Simulation summary

With PET-OMAD-S (machine-learned potential), we obtain for SrMoCO$_2$ [No. 123] an average volume per atom of 12.7 Å³ per atom.
With r²SCAN+SOC, we obtain for ordered Mg$_{0.5}$Zn$_{0.5}$Pd [No. 123] (P4/mmm ordering, 33% unlike pairs) an average volume per atom of 14.7 Å³ per atom.
With PBEsol, we obtain for Ba$_3$Au$_2$Zn$_2$P$_4$ [No. 164] (pressure: 2 GPa) an average volume per atom of 23.1 Å³ per atom.
With HSE06, we obtain for Li2SiSe2S [Cmc21] an average volume per atom of 21.7 Å³ per atom.